MgIn2GeN4 [Pmm2, no. 25] by LAK (remark: doubtful: it includes the strain energy of another functional's geometry) -> E_f -0.15 eV/atom
Gd6UO12 (gadolinium uranium oxide) [R-3, no. 148] by PBEsol -> lattice parameter a 9.999 Å, cell length c 9.455 Å, mass per unit volume 8.357 g/cm^3, ⟨dNN⟩ 2.182 Å
Rb4IrO4 (rubidium iridium oxide) [C2/m, no. 12] by r2SCAN -> cell volume per atom 21.5 Å³/atom
SrIn2SnO6 (strontium indium tin oxide) [R-3, no. 148], under biaxial strain of -0.5% in the (0001) plane by r2SCAN -> E(ε) − E(0) 0.853 meV/atom, ⟨σ∥⟩ (tension positive) -1.526 GPa
Ba4Al6O12Te [I-43m, no. 217] by PBEsol -> computed Eg (direct) 2.739 eV
palladium silicide [P-62m, no. 189], under biaxial strain of +1% in the (10-10) plane by rev-vdW-DF2 -> average DOS within approximately ±0.2 eV of the Fermi level 0.218 states/eV per atom
intermetallic CoPtCu5 [R3m, no. 160], under biaxial strain of +1.2% in the (0001) plane by SevenNet-l3i5 (machine-learned potential) -> cell volume per atom 12.8 Å³/atom
mercury selenide [P3221, no. 154], uniaxially strained by +1.6% along [1-100] by r2SCAN -> E(ε) − E(0) 0.362 meV/atom, uniaxial normal stress (compression negative) 0.281 GPa